OH-terminated α-Al₂O₃(11̄02) with terminal and bridging OH densities of 4.1 and 4.1 nm⁻², respectively, surface Al atom (bonded to 5 O, and to O of the adsorbate; 1.6 Å below the adsorbate-free surface's top heavy atom; one of 2 alike) beside reacted acetylacetone (enol) (split into C5H7O2 (on Al) and H (on O)), adsorbed at an areal density of 0.82/nm²
functional: PBEsol ΔSCF on r2SCAN+rVV10 geometries
remark: other products may be lower
core-level Al 2p3/2 binding-energy shift (relative to the substrate's own line): 0.50 eV

the reaction Si3H8* → SiH3SiHSiH3* + H* on Si-terminated Mo3Si(110) precovered with 14.8 F per nm², 1.35 nm² cell
functional: optB88-vdW//rev-vdW-DF2
remark: the same calculation in rev-vdW-DF2 missed its lab check on clean surfaces' barriers; the surface itself rearranges; the layer rearranges into a lower form than its reference; it may split as it lands; counts from the reactant's rearranged layer; may include a further rebuilding of the surface
activation barrier from the adsorbed reactant: 1.32 eV

a-HfO₂ (6.7 F/nm²), F atom (bonded to Hf of the surface) of reacted ClF3 (split into ClF2 (on Hf) and F (on Hf)), adsorbed at an areal density of 0.84/nm²
functional: PBEsol ΔSCF on r2SCAN+rVV10 geometries
remark: not checked against measurements; one small patch, and a learned potential made the glass; the surface is metastable, as it has a lower form; other products may be lower
core-level F 1s binding-energy shift (relative to F bonded to Cl in gaseous ClF3, a mean over 3 such atoms): -3.34 eV

bare (010)-oriented β-Ga₂O₃ surface, band of the Ga-O stretch of O bonded to Ga and Mo (one mode per cell) at the reacting site after the step MoO2Cl2 → MoO2Cl* + Cl*, supercell cross-section 1.4 nm²
functional: r2SCAN+rVV10
remark: not checked against measurements; other bonds also changed, which the equation doesn't show; the product may have lower forms
infrared intensity (per cell, field normal to the surface): 5.8 km/mol

V_C near the SiO₂/4H-SiC(11̄00) interface, 0.2 Å from interface 2 inside the 4H-SiC, coordinated by 1 O and 3 Si
functional: hybrid DFT (HSE06)
remark: one site in one model; the defect moves or rebonds away from this site; this method missed its lab check
isotropic Si-29 hyperfine coupling of the atom with the most spin (charge state -1): -76.9 MHz

exchange reaction Sn(CH₃)Cl₃(g) + Al(CH₃)₃(g) → Sn(CH₃)₂Cl₂(g) + Al(CH₃)₂Cl(g)
functional: ωB97X-D3(BJ)
Sn-Cl distance (reacting bond in the first reactant): 2.30 Å
Sn-Cl Mayer bond order (reacting bond in the first reactant): 1.00
Hirshfeld charge on the Sn in the first reactant: 0.56 e
Al-C distance (reacting bond in the second reactant): 1.96 Å
Al-C Mayer bond order (reacting bond in the second reactant): 1.05
Hirshfeld charge on the Al in the second reactant: 0.59 e

single Al adatom on Al(111) at −1.5% biaxial strain
functional: transition-state theory on PBEsol with r2SCAN+rVV10's prefactor
remark: not checked against measurements; only a scale, as the barrier is under 3 kT
rate per path of hopping in the easiest direction (25 °C): 1.2e+12 s⁻¹
rate per path of hopping in the easiest direction (100 °C): 1.5e+12 s⁻¹
rate per path of hopping in the easiest direction (250 °C): 1.8e+12 s⁻¹
rate per path of hopping in the easiest direction (400 °C): 2.1e+12 s⁻¹

the aqueous cleavage of the Ge-H bond of GeH2(GeH3)-H (a cluster model of germanium) by water (helped by H3PO4), 3 further explicit waters, etchant at 1 mol/L, direct path with no adduct
functional: LC-ωPBE-D3(BJ)/SMD//B3LYP-D4
remark: this method missed its lab check; the change with temperature is unreliable; ωB97M-V's barriers for Ge and SiGe are far above those from measured etch rates
log10 of the Eyring rate per bond in s⁻¹ (80 °C, 1 mol/L of etchant): -11.5
log10 of the Eyring rate per bond in s⁻¹ (160 °C, 1 mol/L of etchant): -8.7

Si(111):F with a single F on every topmost Si atom, N atom (bonded to 2 C, and to Si of the surface) of intact adsorbed pyridine, adsorbed at an areal density of 0.87/nm²
functional: r2SCAN ΔSCF on r2SCAN+rVV10 geometries
remark: not checked against measurements; an idealized termination
core-level N 1s binding-energy shift (relative to N bonded to 2 C in gaseous pyridine): 2.42 eV
initial-state part of the N 1s shift (relative to N bonded to 2 C in gaseous pyridine): 4.35 eV
final-state (screening) part of the N 1s shift (relative to N bonded to 2 C in gaseous pyridine): -1.93 eV

hydroxylated α-cristobalite SiO₂(101) (single silanols, 4.9 OH/nm²), C atom (in C5H5Mn; bonded to H, 2 C and Mn; one of 5 alike) of the adsorbed product of the step O-H* + MnCp2 → O-Mn(C5H5)* + CpH, adsorbed at an areal density of 0.61/nm²
functional: r2SCAN+rVV10
remark: the product may have lower forms
bond length C-H: 1.08 Å
bond length C-C: 1.42 Å
bond length C-Mn: 2.37 Å
height above the adsorbate-free surface's top heavy atom: 3.2 Å

β-Si3N4(0001) with 6.0 NH2 and 6.0 NH per nm², etch step (*N)2Si(OH)2 + H3PO4(g) → (*N)Si(OH)2(OPO(OH)2)···*NH (H3PO4 adding across the Si-N back bond; once the site has reacted with 1 H2O; the site also has a dative bond to *NH2), 1.50 nm² cell
functional: rev-vdW-DF2//r2SCAN+rVV10
remark: not checked against measurements
reaction energy (from the separated reactants to the product): -0.61 eV

gas-phase Te(CF₃)⁺ production via e⁻ + Te(CF₃)₂ → Te(CF₃)⁺ + CF₃ + 2e⁻
functional: CCSD(T)//ωB97X-D3(BJ)
remark: not checked against measurements
thermochemical threshold energy at 0 K: 11.37 eV

In-Ga-Zn oxide (amorphous, 1:2:1 metal atomic ratio), O atom (bonded to 2 In and 1 Zn; 3.48 Å from the defect) at an O vacancy holding one H (charge -1; as H on metal; the missing O was bonded to 2 In and 1 Ga; nearest metals Zn at 1.6 Å, Ga at 1.7 Å, In at 2.3 Å, In at 2.5 Å and In at 3.7 Å)
functional: DFT (r2SCAN)
remark: not checked against measurements; a learned potential made the glass; metals trap two of the electrons, and in HSE06 such forms are almost never as stable as charge +1; without the cell's charged background, about 0.2 eV higher per unit of positive charge; with the core hole its sign may differ
initial-state O 1s binding-energy shift (relative to its element's mean in the defect-free film): -0.57 eV
initial-state O 1s binding-energy shift (relative to the same atom without the defect): 0.02 eV

gas-phase conversion of ScBr₂F to ScBrF₂ via protonolysis by HF with release of HBr
functional: collision-limit rate theory on ωB97M-V//ωB97X-D3(BJ)
remark: this method missed its lab check on rates; no saddle was found, and the real rate may be far lower
log10 of an upper bound on the rate constant in cm³ molecule⁻¹ s⁻¹ (100 °C, high-pressure limit): -9.3
log10 of an upper bound on the rate constant in cm³ molecule⁻¹ s⁻¹ (200 °C, high-pressure limit): -9.2
log10 of an upper bound on the rate constant in cm³ molecule⁻¹ s⁻¹ (300 °C, high-pressure limit): -9.2
log10 of an upper bound on the rate constant in cm³ molecule⁻¹ s⁻¹ (400 °C, high-pressure limit): -9.2

ZrAl₃ intermetallic in I4/mmm, (101) surface, D023 structure, 15.6 Å slab, with a stepped cut in a cell of 8.00 × 9.06 Å at 77°, on one of the slab's two faces, for the Al atom 0.96 Å below the outermost atom
functional: DFT (r2SCAN)
Bader charge: -0.04 e
shortest Al-Al distance: 2.719 Å

2H-MoTe₂ in P6₃/mmc, nickel in an interstitial position, growth conditions chosen to minimise the dopant's formation energy, Ni chemical potential -0.07 eV referenced to the element
functional: r2SCAN+rVV10 with HSE06 band edges
remark: a lower state may be missing; the defect may not keep this charge in a larger cell; not checked against measurements
formation energy with Fermi level at valence band top (charge +2): 0.86 eV